Simulation summary

Calculations on Mo2N (space group I41/amd) (+2% biaxial strain in the (001) plane, other dimensions held) with r2SCAN yield a density of states N(E) averaged over approximately E$_F$ ± 0.2 eV of 0.683 states/eV per atom, a strain-induced change in total energy of 20.86 meV/atom and an average in-plane stress (tensile positive) of 13.45 GPa.

Experimentally, HfO2 (phase not stated) has a density of 10.108 g/cm³ (X-ray diffraction). Calculations on orthorhombic HfO$_2$ (space group #60) with r2SCAN yield a density ρ of 9.508 g/cm³, an average nearest-neighbor distance of 2.036 Å, a unit-cell parameter a of 4.903 Å, a b-axis lattice constant of 5.742 Å, a cell parameter along the c axis of 5.223 Å and an average distance from the Hf site to its 6 nearest neighbors of 2.095 Å.

Calculations on trigonal SnInAg$_2$ (space group #156) (-1% (0001) biaxial strain) with PBEsol yield a strain-induced change in total energy of 0.961 meV/atom and an average in-plane stress (tensile positive) of -0.793 GPa.

Calculations on tetragonal Al$_4$P$_3$As (space group #121) with MACE-MPA-0 (machine-learned potential) yield a minimum optical phonon frequency ω$_{min}$ at the Γ point (imaginary modes negative) of 130.6 cm-1.

Calculations on orthorhombic Co$_3$Sm$_2$C$_6$ (space group #65) with PBE yield a ΔE$_f$ of 0.2 eV per atom.

Calculations on orthorhombic CrY$_2$SbO$_7$ (space group #74) with PBE+U yield a unit-cell parameter a of 7.250 Å, a b-axis lattice constant of 7.333 Å and a cell parameter along the c axis of 10.26 Å.

With PBEsol, we obtain for monoclinic Ge$_3$Sn (space group #8) a density of states N(E) averaged over approximately E$_F$ ± 0.4 eV of 0.088 states/eV per atom.

With PBE, we obtain for orthorhombic SrBaF$_2$Cl$_2$ (space group #74) (under uniaxial strain of -1% in the [010] direction) a V/N of 22 Å³/atom.

With r2SCAN, we obtain for Ba2HgH6 (space group I4/mmm) a ΔE$_f$ of -0.3 eV per atom.

With PBE+U, we obtain for cubic Ga$_{12}$NiGd$_4$ (space group #229) a highest spin magnetic moment among all atomic sites of 6.930 μ_B.

With PBE+D3(BJ), we obtain for tetragonal LuOI (space group #129) (remark: without LO-TO splitting) a maximum zone-center phonon frequency (no LO-TO splitting) of 535 cm-1.

Experimentally, unstrained CdS (zincblende, F-43m) has a band gap of 2.4 eV (300 K, direct). Calculations on cubic CdS (space group #216) (same cell size and shape as CdSe) with r2SCAN yield a calculated E$_{gap}$ of 1.2 eV.